A potassium atom occupying an aluminum lattice site (K_{Al}) in CuAl₂ [I4/mcm, tetragonal] was studied in PBEsol on r²SCAN geometries (remark: not checked against measurements), where its heat of solution of potassium (references: bulk K and bulk Al) equals 2.63 eV.
an additional Sc atom in F-doped silica glass (SiOF) with 7% F (charge +2, Fermi level at mid-gap, mean over cells' lowest sites) was studied in HSE06 on r²SCAN geometries (remark: not checked against measurements; the glass is a bond-switching model), where its solution energy relative to an isolated Sc atom equals -3.99 eV.
chromium interstitial in amorphous Si₃N₄ (charge +1, Fermi level at mid-gap, mean over cells' lowest sites) was studied in r2SCAN (remark: not checked against measurements; a learned potential made the glass; the guest binds to a flaw of the glass in some cells; the glass settled further in some cells), where its heat of solution relative to bulk Cr equals 1.06 eV and its solution energy relative to an isolated Cr atom equals -2.43 eV.
Within r2SCAN, oxygen trapped by the titanium vacancy in TiC [Fm3̄m, cubic] (O next to 5 Ti and 2 C, host C displaced off the lattice sites, including the vacancy's formation, O taken from H2O with release of H2, removed Ti referred to the pure element) (remark: not checked against measurements) is found to have an E_sol (no ZPE) of 3.86 eV and an E_sol (with ZPE) of 3.64 eV.